First-principles data

formula; system; method; remark; result
surface reaction HfCl4* + SiCl3* → HfCl3* + SiCl4* on an Si-terminated (210) slab of HfSi (axes b < c < a); -; harmonic transition-state theory on RPBE//rev-vdW-DF2; further bonds break past the saddle; "base-10 logarithm of the per-site forward rate constant in s⁻¹ at 200 °C and unit coverages -10.6; base-10 logarithm of the per-site forward rate constant in s⁻¹ at 300 °C and unit coverages -6.6; base-10 logarithm of the per-site forward rate constant in s⁻¹ at 400 °C and unit coverages -3.8; log10 of the reverse rate constant in s⁻¹ at 300 °C, per site at unit coverages 6.9"
Ta(CH3)* → Ta(CH2)* + H* on the N-terminated ε-TaN(10-11) surface; -; harmonic transition-state theory on r²SCAN+rVV10//rev-vdW-DF2; the same calculation in rev-vdW-DF2 missed its lab check on barriers; "log₁₀ of the forward rate constant kf (s⁻¹) at 200 °C 7.2; log₁₀ of the forward rate constant kf (s⁻¹) at 300 °C 7.9; log₁₀ of the forward rate constant kf (s⁻¹) at 400 °C 8.4; log10 of the reverse rate constant in s⁻¹ at 300 °C, per site at unit coverages 3.6"
reaction Ru(CH3NC(CH3)NCH2)(Me-amd)* → Ru(Me-amd)* + CH3NC(CH3)NCH2* on Al/Ru-terminated RuAl(110); Me-amd: N,N'-dimethylacetamidinate; harmonic transition-state theory on optB88-vdW//rev-vdW-DF2; "the same calculation in rev-vdW-DF2 missed its lab check on barriers; the barrier may be too low, as DFT didn't follow the whole path; the barrier may be far too high, as the path may not begin at the reactant's lowest pose"; "log₁₀ of the forward rate constant kf (s⁻¹) at 200 °C -3.5; log₁₀ of the forward rate constant kf (s⁻¹) at 300 °C -0.5; log₁₀ of the forward rate constant kf (s⁻¹) at 400 °C 1.7; log10 of the reverse rate constant in s⁻¹ at 300 °C, per site at unit coverages -1.7"
Al(CH3)ClI* → Al(CH3)Cl* + I* on θ-CuAl2(101) (Al/Cu-terminated); -; harmonic transition-state theory on optB88-vdW//rev-vdW-DF2; the same calculation in rev-vdW-DF2 missed its lab check on barriers; "log₁₀ of the forward rate constant kf (s⁻¹) at 200 °C 11.0; log₁₀ of the forward rate constant kf (s⁻¹) at 300 °C 11.3; log₁₀ of the forward rate constant kf (s⁻¹) at 400 °C 11.5; log10 of the reverse rate constant in s⁻¹ at 300 °C, per site at unit coverages 10.3; log10 of the probability of reaction per surface impingement from the gas at 300 °C 0.0"
reaction SiF* + H* → HF* + Si* on Si-terminated ZrSi2(021) (axes c < a < b); -; harmonic transition-state theory on RPBE//rev-vdW-DF2; -; "base-10 logarithm of the per-site forward rate constant in s⁻¹ at 200 °C and unit coverages -11.3; base-10 logarithm of the per-site forward rate constant in s⁻¹ at 300 °C and unit coverages -7.0; base-10 logarithm of the per-site forward rate constant in s⁻¹ at 400 °C and unit coverages -4.0; log10 of the reverse rate constant in s⁻¹ at 300 °C, per site at unit coverages 7.1"
reaction HfCp(NH)Cl2* → Hf(HCl)CpNCl* on Hf/N-terminated HfN(100); -; harmonic transition-state theory on rev-vdW-DF2; "this method missed its lab check on barriers; no saddle, and the path may rise further"; "log₁₀ of the forward rate constant kf (s⁻¹) at 200 °C -18.6; log₁₀ of the forward rate constant kf (s⁻¹) at 300 °C -12.8; log₁₀ of the forward rate constant kf (s⁻¹) at 400 °C -8.7; log10 of the reverse rate constant in s⁻¹ at 300 °C 11.6"
reaction Zr(cyclo[CCHCHCHCH])Cl3* → ZrCl3* + cyclo[CCHCHCHCH]* on Al-terminated D023-ZrAl3(110); -; harmonic transition-state theory on RPBE//rev-vdW-DF2; -; "log₁₀ of the forward rate constant kf (s⁻¹) at 200 °C 2.7; log₁₀ of the forward rate constant kf (s⁻¹) at 300 °C 4.8; log₁₀ of the forward rate constant kf (s⁻¹) at 400 °C 6.3; log10 of the reverse rate constant in s⁻¹ at 300 °C, per site at unit coverages 8.8"
H2* dissociation to 2 H* on Mo(110) pre-covered with 6.2 I atoms/nm²; periodic surface cell of 1.12 square nanometres; harmonic transition-state theory on r²SCAN+rVV10//rev-vdW-DF2; the same calculation in rev-vdW-DF2 missed its lab check on clean surfaces' barriers; "log₁₀ of the forward rate constant kf (s⁻¹) at 200 °C 13.0; log₁₀ of the forward rate constant kf (s⁻¹) at 300 °C 13.1; log₁₀ of the forward rate constant kf (s⁻¹) at 400 °C 13.1; log10 of the reverse rate constant in s⁻¹ at 300 °C, per site at unit coverages 3.5; log10 γ (reaction probability per gas-phase collision with the surface, no blocking by the layer, 300 °C) -0.2"
decomposition of adsorbed BH2N(C(CH3)(NCH3))(CH3) to adsorbed N,N'-dimethylacetamidinate and adsorbed BH2 over Rh(111); Me-amd: N,N'-dimethylacetamidinate; harmonic transition-state theory on r²SCAN+rVV10//rev-vdW-DF2; "the same calculation in rev-vdW-DF2 missed its lab check on barriers; a lower, chelated state may have been missed; the slab's lower magnetic state isn't used"; "log₁₀ of the forward rate constant kf (s⁻¹) at 200 °C 4.5; log₁₀ of the forward rate constant kf (s⁻¹) at 300 °C 6.1; log₁₀ of the forward rate constant kf (s⁻¹) at 400 °C 7.2"
*SiCl3F → *SiCl2F + *Cl on the Co/Si-terminated CoSi2(110) facet; -; harmonic transition-state theory on optB88-vdW//rev-vdW-DF2; the same calculation in rev-vdW-DF2 missed its lab check on barriers; "log₁₀ of the forward rate constant kf (s⁻¹) at 200 °C 6.6; log₁₀ of the forward rate constant kf (s⁻¹) at 300 °C 7.6; log₁₀ of the forward rate constant kf (s⁻¹) at 400 °C 8.2; log10 of the reverse rate constant in s⁻¹ at 300 °C, per site at unit coverages 0.8; log10 of the probability of reaction per surface impingement from the gas at 300 °C -4.4"
the reaction H2* → 2 H* on Al/Rh-terminated RhAl(110) precovered with 6.9 Cl per nm²; 1.01 nm² cell; harmonic transition-state theory on rev-vdW-DF2; this method missed its lab check on clean surfaces' barriers; "log₁₀ of the forward rate constant kf (s⁻¹) at 200 °C 12.9; log₁₀ of the forward rate constant kf (s⁻¹) at 300 °C 13.0; log₁₀ of the forward rate constant kf (s⁻¹) at 400 °C 13.0; log10 of the reverse rate constant in s⁻¹ at 300 °C, per site at unit coverages 10.7"
NH* dissociation to H* and N* on the Al-terminated Ni2Al3(10-11) surface; -; harmonic transition-state theory on rev-vdW-DF2; this method missed its lab check on barriers; "log₁₀ of the forward rate constant kf (s⁻¹) at 200 °C -0.1; log₁₀ of the forward rate constant kf (s⁻¹) at 300 °C 2.3; log₁₀ of the forward rate constant kf (s⁻¹) at 400 °C 3.9; log10 of the reverse rate constant in s⁻¹ at 300 °C, per site at unit coverages -2.8"